Calculated properties

formula & symmetry & case & theory & remark & result \\
\hline
orthorhombic Ga$_{2}$Ag$_{3}$Au$_{8}$ & Cmmm & (110)-oriented surface, d$_{slab}$ = 20.9 Å & r²SCAN & - & surface energy 0.78 J/m2 \\
orthorhombic In$_{2}$BaS$_{2}$Se$_{2}$ & Cccm & P$_{S}$, 1 of 8 replaced & GGA-PBEsol & - & calculated gap between filled and empty levels 0.317 eV \\
tetragonal BiSn$_{2}$Ba$_{5}$ & I4/mcm & V$_{Bi}^{×}$, 32-atom cell, chemical potentials of the pure elements & r²SCAN+SOC & doubtful: it includes the strain energy of another functional's geometry & defect formation energy 3.50 eV \\
hexagonal NbTaCAs & P6$_{3}$mc & Ti$_{Ta}$, 1 of 8 replaced & GGA-PBEsol & - & density of states within about 0.4 eV of the Fermi level 0.331 states/eV per atom \\
tetragonal Pd$_{6}$FeW & P4/mmm & V$_{W}^{×}$, 32 atoms per supercell & PBEsol+DMFT & - & largest lasting moment of a d shell in the paramagnet 3.067 μB; largest instantaneous moment of a d shell 3.158 μB \\
monoclinic CdPbBr$_{2}$I$_{2}$ & C2/m & ultrathin sheet, 3 monolayers & r²SCAN+D3(BJ) & - & cleavage energy 0.18 J/m2 \\
Pd9NiSn2 & P4/mmm & - & r²SCAN & not the ground state; doubtful & density of states within about 0.4 eV of the Fermi level 0.993 states/eV per atom \\
ZrHf2S & Cmcm & - & mBEEF & - & energy of formation -0.78 eV/atom \\